Calculated properties

monoclinic TaNbO5 (P2_1/m) (-1.5% biaxial strain in the (001) plane) was studied in DFT-PBE (remark: doubtful), where its hole effective mass (harmonic mean over directions) equals 2.109 m0.

rhombohedral Al7P6As (R3m) was studied in DFT (LDA), where its hole effective mass (harmonic mean over directions) equals 0.398 m0, its GH equals 48.38 GPa, its polycrystalline Young's modulus (Hill) equals 122.3 GPa, its stiffness matrix element C11 equals 160.4 GPa and its stiffness matrix element C12 equals 54.65 GPa.